At the ωB97X-D3(BJ) level, gaseous LaBr2⁺ (singlet, cation of: lanthanum dibromide) shows a La(center)–Br(ligand) distance of 2.618 Å and an angle subtended at La by two Br atoms of 108 deg.
At the ωB97M-V/SMD//B3LYP-D4 level, the second transition state in the aqueous cleavage of the Si-O bond of Si(OSiH3)3-OH (a cluster model of SiO2) by H2SO4 (3 further explicit waters, etchant at 1 mol/L, its parts already together, associative path; at this point: Si-O breaks and H transfer) shows a Si-O Wiberg bond order (bond to the leaving group) of 0.24, a net atomic charge of the silicon centre from intrinsic atomic orbitals of 1.88 e and an IAO atomic charge on the departing O atom of -0.72 e.
At the B3LYP-D4/C-PCM level, the first transition state in the aqueous cleavage of the Si-O bond of Si(OSiH3)(OH)2-OSiH3 (a cluster model of SiO2) by F⁻ with NH4⁺ (3 further explicit waters, etchant at 1 mol/L, its parts already together, associative path; at this point: Si-F forms) shows an interatomic distance r(Si-O) for the bond to the departing group of 1.678 Å, an imaginary frequency magnitude of 138 cm-1, a bond-forming Si–F distance of 2.133 Å and a forming bond–leaving group bond angle of 177 deg.
At the DFT-LDA level, tin-doped monoclinic Hf0.5Zr0.5O2, S.G. P21/c, 6.25% cation-site doping, 3.12% of O sites vacant and uncompensated (stress-free, Hf15Zr15Sn2O62 SQS supercell, one configuration) (remark: not checked against measurements) shows a direction-averaged clamped-strain static permittivity of 20.3, an orientationally averaged ε∞ of 5.39, a lowest eigenvalue of the clamped static dielectric tensor of 16.7, an intermediate principal low-frequency dielectric constant at constant strain, ionic plus electronic of 21.1 and a largest principal static εr at constant strain of 23.2.
According to PBE0-D3(BJ)//ωB97X-D3(BJ), gaseous Zn(SiH3) (name: (silyl)zinc) (remark: not checked against measurements) has a VIE of 7.13 eV, an adiabatic ionisation energy of 6.90 eV, a vertical electron affinity EA_v of 0.94 eV, an electron affinity (adiabatic) of 1.25 eV and a vertical photodetachment energy of the anion of 1.48 eV.
According to hybrid DFT (HSE06), oxygen vacancy (V_O) in amorphous InGaZnO4 quenched at 270 K/ps (site-averaged, N = 5, O-site neighbors: 1 In, 1 Ga, 2 Zn) (remark: a learned potential made the glass; probably too shallow; leaves out levels buried in the valence band; some of its traps are shallow in r2SCAN, and may ionise in a larger cell) has an occupied Kohn–Sham defect level relative to the CBM, q = 0 of -1.26 eV.
At the r2SCAN+rVV10 level, the reaction C4H9S* + NH3 → BuSH + NH2* at a full inhibitor layer of butanethiol (bound by BuSH → C4H9S* + ½ H2; 6.1 per nm²) on clean copper (111) surface (supercell area of 1.48 nm²) shows a dTS(H–S) of the bond formed in the reaction of 1.42 Å, a dTS(N–H) of the bond cleaved in the reaction of 1.71 Å, a S-Cu interatomic distance at the TS geometry (min. of 3 bonds broken in the reaction) of 2.37 Å, a longest sulfur–copper distance in the transition state among the 3 such bonds broken in the reaction of 3.09 Å, a lower limit on the imaginary-mode wavenumber at the TS of 160 cm-1 and a zero-point correction to the activation energy measured from the separated reactants of -0.03 eV.
At the ωB97M-V/SMD//B3LYP-D4 with 12 explicit outer waters plus a DLPNO-CCSD(T) correction found without them level, [Pd(NH3)3(H2O)]²⁺(aq) ⇌ [Pd(NH3)3(OH)]⁺(aq) + H⁺(aq) (remark: the same calculation in ωB97M-V/SMD missed its lab check; the method's mean absolute error on like measurements is 1.9 log units) shows an acid dissociation constant (pKa) at 25 °C of 4.7.